r2SCAN meta-GGA predicts that Sr2MgIr4Sb3 (P-4m2) has a wavelength (dip in reflectance) of 620 nm and a reflectance (dip in reflectance) of 49 %. r2SCAN meta-GGA predicts that Sc2GaAl2 (Amm2) has a wavelength (dip in reflectance) of 420 nm and a reflectance (dip in reflectance) of 48 %. r2SCAN meta-GGA predicts that ZrNb3C4 (#166) has a wavelength (dip in reflectance) of 490 nm and a reflectance (dip in reflectance) of 31 %. r2SCAN meta-GGA predicts that Ca2AgZn3Sn4 (P-4m2) has a wavelength (dip in reflectance) of 570 nm and a reflectance (dip in reflectance) of 51 %. r2SCAN meta-GGA gives ZrTi3N4 (#221) a wavelength (dip in reflectance) of 430 nm and a reflectance (dip in reflectance) of 10 %. r2SCAN meta-GGA gives MnCuAuGa (#216) a wavelength (dip in reflectance) of 530 nm and a reflectance (dip in reflectance) of 44 %. r2SCAN meta-GGA gives Bi2HfF11 (#72) a wavelength (dip in reflectance) of 550 nm and a reflectance (dip in reflectance) of 3 %. r2SCAN meta-GGA gives Ta2Rh5Ge (#55) a wavelength (dip in reflectance) of 670 nm and a reflectance (dip in reflectance) of 50 %. r2SCAN meta-GGA gives YIr3P (#107) a wavelength (dip in reflectance) of 510 nm and a reflectance (dip in reflectance) of 50 %. r2SCAN meta-GGA gives SrAu3In3 (#59) a wavelength (dip in reflectance) of 520 nm and a reflectance (dip in reflectance) of 57 %. r2SCAN meta-GGA predicts that YSc3Pd4 (P4/mmm) has a wavelength (dip in reflectance) of 410 nm and a reflectance (dip in reflectance) of 21 %. r2SCAN meta-GGA predicts that TiVMoCo (P4mm) has a wavelength (dip in reflectance) of 440 nm and a reflectance (dip in reflectance) of 57 %.